Calculated properties

Calculations on FeCo₂Zn (P4/mmm) with DFT-r2SCAN yield a stiffness coefficient c11 of 258 GPa, a stiffness coefficient c12 of 143 GPa, a stiffness coefficient c13 of 135 GPa, a stiffness coefficient c33 of 247 GPa, a stiffness coefficient c44 of 135 GPa and a stiffness coefficient c66 of 145 GPa.
With DFT-r2SCAN, we obtain for La₈CoPt₂ (C2/m) a stiffness coefficient c44 of 18.9 GPa, a stiffness coefficient c55 of 16.5 GPa, a stiffness coefficient c66 of 10.9 GPa, a stiffness coefficient c15 of -4.6 GPa, a stiffness coefficient c25 of -3.4 GPa and a stiffness coefficient c35 of 1.2 GPa.
Calculations on La₂Cu₄Al₅ (Fmmm) with DFT-r2SCAN yield a stiffness coefficient c11 of 151 GPa, a stiffness coefficient c12 of 61.7 GPa, a stiffness coefficient c13 of 87.8 GPa, a stiffness coefficient c22 of 112 GPa, a stiffness coefficient c23 of 47.2 GPa and a stiffness coefficient c33 of 106 GPa.
With DFT-r2SCAN, we obtain for OsSi (Pm-3m) a stiffness coefficient c11 of 631 GPa, a stiffness coefficient c12 of 164 GPa and a stiffness coefficient c44 of 107 GPa.
With DFT-r2SCAN, we obtain for Ba8In8O19 (Cm) a stiffness coefficient c44 of 42.4 GPa, a stiffness coefficient c55 of 51.6 GPa, a stiffness coefficient c66 of 46.1 GPa, a stiffness coefficient c15 of 3.3 GPa, a stiffness coefficient c25 of -8.0 GPa and a stiffness coefficient c35 of 2.5 GPa.
With r2SCAN+rVV10, we obtain for ZrS₃ (P2₁/m) a stiffness coefficient c44 of 19.9 GPa, a stiffness coefficient c55 of 10.7 GPa, a stiffness coefficient c66 of 33.0 GPa, a stiffness coefficient c15 of -0.2 GPa, a stiffness coefficient c25 of 0.7 GPa and a stiffness coefficient c35 of 1.9 GPa.
With DFT-r2SCAN, we obtain for Y₆RuO₁₂ (R3̄) a stiffness coefficient c15 of 7.7 GPa.
With DFT-r2SCAN, we obtain for mcbirneyite (Cu₃V₂O₈) a stiffness coefficient c24 of 21.2 GPa, a stiffness coefficient c25 of 7.3 GPa, a stiffness coefficient c26 of -25.7 GPa, a stiffness coefficient c34 of 27.5 GPa, a stiffness coefficient c35 of 32.4 GPa and a stiffness coefficient c36 of -7.0 GPa.
With DFT-r2SCAN, we obtain for CrPd4Cu (P4/mmm) a stiffness coefficient c11 of 263 GPa, a stiffness coefficient c12 of 94.3 GPa, a stiffness coefficient c13 of 150 GPa, a stiffness coefficient c33 of 217 GPa, a stiffness coefficient c44 of 94.3 GPa and a stiffness coefficient c66 of 45.4 GPa.
Calculations on Ni₄PdPt₃ (P4mm) with DFT-r2SCAN yield a stiffness coefficient c11 of 362 GPa, a stiffness coefficient c12 of 140 GPa, a stiffness coefficient c13 of 187 GPa, a stiffness coefficient c33 of 273 GPa, a stiffness coefficient c44 of 126 GPa and a stiffness coefficient c66 of 80.7 GPa.
Calculations on Sr₅Ru₂N₇ (P1̄) with DFT-r2SCAN yield a stiffness coefficient c44 of 35.4 GPa, a stiffness coefficient c55 of 31.5 GPa, a stiffness coefficient c66 of 42.2 GPa, a stiffness coefficient c14 of -4.0 GPa, a stiffness coefficient c15 of -8.4 GPa and a stiffness coefficient c16 of -6.9 GPa.
With r2SCAN+U, we obtain for ahlfeldite (NiSeO₃·2H₂O) a stiffness coefficient c44 of 36.2 GPa, a stiffness coefficient c55 of 22.4 GPa, a stiffness coefficient c66 of 24.2 GPa, a stiffness coefficient c15 of 6.0 GPa, a stiffness coefficient c25 of -8.5 GPa and a stiffness coefficient c35 of 2.7 GPa.
Calculations on La₈GeAs₃Se₄ (R3̄m) with r2SCAN+rVV10 yield a stiffness coefficient c11 of 125 GPa, a stiffness coefficient c12 of 37.9 GPa, a stiffness coefficient c13 of 53.1 GPa, a stiffness coefficient c33 of 104 GPa, a stiffness coefficient c44 of 58.5 GPa and a stiffness coefficient c14 of -22.3 GPa.
With r2SCAN+rVV10, we obtain for CaBiS₂F (P4/nmm) a stiffness coefficient c11 of 131 GPa, a stiffness coefficient c12 of 52.4 GPa, a stiffness coefficient c13 of 34.8 GPa, a stiffness coefficient c33 of 83.1 GPa, a stiffness coefficient c44 of 14.8 GPa and a stiffness coefficient c66 of 64.1 GPa.
With r2SCAN+rVV10, we obtain for Ba2SrSb2 (P21/c) a stiffness coefficient c44 of 9.8 GPa, a stiffness coefficient c55 of 7.1 GPa, a stiffness coefficient c66 of 4.7 GPa, a stiffness coefficient c15 of 0.5 GPa, a stiffness coefficient c25 of -1.4 GPa and a stiffness coefficient c35 of 0.3 GPa.
Calculations on C₁₄H₃₀N₈O₄Pt (P1̄) with r2SCAN+rVV10 yield a stiffness coefficient c24 of 3.7 GPa, a stiffness coefficient c25 of -5.9 GPa, a stiffness coefficient c26 of -3.7 GPa, a stiffness coefficient c34 of -0.8 GPa, a stiffness coefficient c35 of -6.2 GPa and a stiffness coefficient c36 of -0.7 GPa.